| crystal | space group | case | functional | result |
|---|---|---|---|---|
| HfZn2Si | P4/mmm | - | vdW-DF2 | resistivity times mean free path, ρλ (in the basal plane) 9.605 10⁻¹⁶ Ω m²; resistivity times mean free path, ρλ (along c) 11.23 10⁻¹⁶ Ω m² |
| tetragonal CuO | #131 | +2.4% uniaxial strain along [001] | PBEsol | resistivity times mean free path, ρλ (in the basal plane) 15.90 10⁻¹⁶ Ω m²; resistivity times mean free path, ρλ (along c) 7.822 10⁻¹⁶ Ω m²; energy relative to the unstrained cell 4.411 meV/atom; uniaxial stress, positive in tension 5.599 GPa |
| IrPt | R-3m | on the lattice of IrRh | r2SCAN | resistivity times mean free path, ρλ (in the basal plane) 4.307 10⁻¹⁶ Ω m²; resistivity times mean free path, ρλ (along c) 3.824 10⁻¹⁶ Ω m² |
| rhombohedral PdYGe2 | #166 | - | r2SCAN | resistivity times mean free path, ρλ (in the basal plane) 20.23 10⁻¹⁶ Ω m²; resistivity times mean free path, ρλ (along c) 19.02 10⁻¹⁶ Ω m² |
| tetragonal AlTiC2 | #123 | on the lattice of HfAlC2 | r2SCAN | resistivity times mean free path, ρλ (in the basal plane) 9.446 10⁻¹⁶ Ω m²; resistivity times mean free path, ρλ (along c) 7.182 10⁻¹⁶ Ω m² |
| tetragonal Hf2Te | #139 | - | PBEsol | resistivity times mean free path, ρλ (in the basal plane) 12.25 10⁻¹⁶ Ω m²; resistivity times mean free path, ρλ (along c) 10.82 10⁻¹⁶ Ω m² |
| fluorite-type CoSi2 | Fm-3m | -1% uniaxial strain along [111] | PBEsol | resistivity times mean free path, ρλ (in the basal plane) 9.377 10⁻¹⁶ Ω m²; resistivity times mean free path, ρλ (along c) 9.187 10⁻¹⁶ Ω m²; energy relative to the unstrained cell 1.087 meV/atom; uniaxial stress, positive in tension -2.760 GPa |
| hexagonal AlMo | #194 | - | PBEsol | resistivity times mean free path, ρλ (in the basal plane) 6.982 10⁻¹⁶ Ω m²; resistivity times mean free path, ρλ (along c) 7.709 10⁻¹⁶ Ω m² |